Simulation summary

Q: What does r2SCAN+rVV10//rev-vdW-DF2 give for Hacac adsorbed on Al/Rh-terminated RhAl(110) (Hacac: acetylacetone (enol)) (remark: the same calculation in rev-vdW-DF2 missed its lab check on binding energies)?
A: The harmonic-oscillator adsorption free energy at 10 Pa, 200 °C is 0.12 eV, the harmonic-oscillator adsorption free energy at 10 Pa, 300 °C is 0.44 eV and the harmonic-oscillator adsorption free energy at 10 Pa, 400 °C is 0.76 eV.

Q: What does r2SCAN+rVV10//rev-vdW-DF2 give for AlH2(N(CH3)2) adsorbed on Al-terminated γ-TiAl(110) (remark: the same calculation in rev-vdW-DF2 missed its lab check on binding energies; the slab's lower magnetic state isn't used)?
A: The harmonic-oscillator adsorption free energy at 10 Pa, 200 °C is -1.15 eV, the harmonic-oscillator adsorption free energy at 10 Pa, 300 °C is -0.87 eV and the harmonic-oscillator adsorption free energy at 10 Pa, 400 °C is -0.60 eV.